Calculated properties

compound; space group; system; method; remark; result
hexagonal ZnSe; P63/mmc, #194; -; DFT-r2SCAN; -; "near-Fermi-level density of states (DOS, window half-width ≈ 0.2 eV) 0.076 states/eV per atom; energy difference ΔE with respect to the zincblende phase 340.7 meV atom⁻¹"
rhombohedral LiOsO3; R3c, #161; keeping the LiNbO3 lattice; DFT-PBE; -; near-Fermi-level density of states (DOS, window half-width ≈ 0.2 eV) 0.701 states/eV per atom
AlPN2; P-4m2; on the lattice of AlBN2; DFT-PBE; -; near-Fermi-level density of states (DOS, window half-width ≈ 0.2 eV) 0.326 states/eV per atom
rhombohedral CoNiSi4; R-3m, #166; -; DFT (LDA); -; near-Fermi-level density of states (DOS, window half-width ≈ 0.2 eV) 0.182 states/eV per atom
L12 Ag3In; -; at a pressure of 2.5 GPa; DFT-PBEsol; doubtful; near-Fermi-level density of states (DOS, window half-width ≈ 0.2 eV) 0.288 states/eV per atom
LiRuGa2; Fm-3m; -; DFT-PBEsol; -; "near-Fermi-level density of states (DOS, window half-width ≈ 0.2 eV) 0.414 states/eV per atom; mean Fermi velocity ⟨v_F⟩ 7.138 10⁵ m/s; G_H 48.02 GPa; VRH Young's modulus 128.4 GPa; elastic modulus C11 153.2 GPa; elastic modulus C12 120.8 GPa"
orthorhombic WMoIrCu; Pmm2, #25; -; DFT-r2SCAN; -; "near-Fermi-level density of states (DOS, window half-width ≈ 0.2 eV) 0.628 states/eV per atom; mean Fermi velocity ⟨v_F⟩ 4.311 10⁵ m/s; G_H 111.4 GPa; VRH Young's modulus 296.3 GPa; Drude ħω_p (rms average over x, y and z) 5.092 eV; product of resistivity and electron mean free path, averaged over directions 9.465 10⁻¹⁶ Ω m²"
cubic Mg2Sn; -; +1% (001) biaxial strain; PW91+SOC; -; near-Fermi-level density of states (DOS, window half-width ≈ 0.2 eV) 0.095 states/eV per atom